Simulation summary

1. CaGaSb2 [Pmc21, orthorhombic]: PET-MAD, harmonic, on a structure that the potential relaxed and DFT didn't MLIP-predicted lowest ω_opt(Γ) (< 0 if imaginary) 17 cm-1, maximum phonon frequency at Γ from a machine-learned interatomic potential (no NAC) 234 cm-1, lowest cell-doubling zone-boundary phonon frequency (MLIP, imaginary modes shown as negative) 9 cm-1, largest imaginary phonon frequency from a machine-learning potential (given as negative, 0 if none) 0 cm-1, MLIP maximum phonon frequency 234 cm-1, average vibrational frequency calculated with a machine-learned force field 129 cm-1
2. Rb2ScInF6 [Fm-3m, cubic], (111)-oriented surface: DFT-r2SCAN (remark: perhaps lowered by a distortion) specific surface energy 0.34 J/m²
3. Mg3O2(SeO3) [P-1, triclinic]: r²SCAN+rVV10 volume 11.1 Å³/atom
4. Cu2MnSnO4 [P2/m], start: HSE06: spin-polarised G₀W₀@HSE06 height of the lowest empty d state above the conduction band bottom from one-shot GW on top of HSE06 3.87 eV
5. TiBO3 [C2/c, monoclinic], transition: Curie: HSE06 fit to orders HSE06 Weiss constant from a fit to ordered spin states 9 K
6. La2FeNi9 [Immm, orthorhombic]: DFT-r2SCAN G-modulus 58 GPa, modulus of elasticity 154 GPa
7. TeO3 [C2/c], no spin: DFT-r2SCAN ΔEf -0.68 eV atom⁻¹ [experiment: TeO3 (R-3c): formation enthalpy = -0.902 eV/atom (298 K)]
8. SrPbAs2 [I-42d, tetragonal], (211)-oriented surface: r²SCAN+rVV10 (remark: perhaps lowered by a distortion) specific surface energy 0.29 J/m²
9. InSi2Sb [P41212]: r²SCAN+rVV10 magnetic moment per atom 0.00 μB/atom
10. CoRhAs [Pnma, orthorhombic], (102)-oriented surface: DFT-PBEsol work function 4.74 eV
11. InIrO [P-4m2]: DFT-r2SCAN ΔEf -0.81 eV atom⁻¹
12. CrP2N5 [P-1, triclinic]: r²SCAN+rVV10 ΔEf -0.50 eV atom⁻¹
13. TiTl2 [C2/m, monoclinic], no spin: optB86b-vdW theoretical density 11.10 g cm⁻³, density of states at the Fermi level 0.579 per eV per atom
14. MgTi2CN2 [P-3m1, trigonal], double counting: fixed, bands: r2scan, kelvin: 600: r²SCAN+DMFT at 600 K with a fixed double counting, paramagnetic DMFT gap in the paramagnetic phase 0.0 eV, m*/m_DFT from DMFT 1.05, DMFT long-time local moment along one axis in the paramagnetic state, maximum over sites 0.00 μB
15. TiNiGe [P3m1]: DFT-r2SCAN volume 14.5 Å³/atom
16. Si6B7P7H36 [R3m, rhombohedral]: DD-r²SCANH theoretical VBM–CBM gap 7.24 eV
17. Sr2MgRhO6 [I4/m, tetragonal]: DFT-HSE06 max. atomic moment 1.33 μB, saturation magnetization 0.00 T, magnetic energy difference ΔE = E_other − EFM (lowest-energy other order) -35 meV per magnetic atom
18. KRuO3 [R-3, rhombohedral]: DFT-HSE06 theoretical smallest direct gap 2.20 eV, theoretical density 4.30 g cm⁻³, E_hull (compound itself excluded from the hull) 31 meV atom⁻¹
19. InOsO4 [P21212]: DFT-r2SCAN maximum altermagnetic splitting ΔE_max 0.24 eV, average AM spin splitting 0.059 eV, energy of the lowest non-altermagnetic order relative to the lowest altermagnetic order -0.3 meV per magnetic atom
20. Mg4V3O7 [R-3, rhombohedral]: r²SCAN+U E(lowest collinear) − E(spin spiral) 6.0 meV per magnetic atom, twist rate of the spin spiral 308 ° per nm, spin-spiral wavelength λ 12 Å, deviation from collinearity of the nearest mutually rotated spins in the spin spiral 79 deg
21. GaTcO4 [I41md, tetragonal]: DFT-r2SCAN ΔEf -1.75 eV atom⁻¹
22. CuGaO [C2/m]: DFT-r2SCAN volume 11.4 Å³/atom
23. PtHg [P6/mmm, hexagonal]: DFT-r2SCAN theoretical density 15.83 g cm⁻³, cohesive energy of the solid 3.19 eV atom⁻¹, density of states at the Fermi level 0.548 per eV per atom
24. MnRhAl2 [I4/mmm, tetragonal]: DFT-r2SCAN magnetic moment per atom 0.00 μB/atom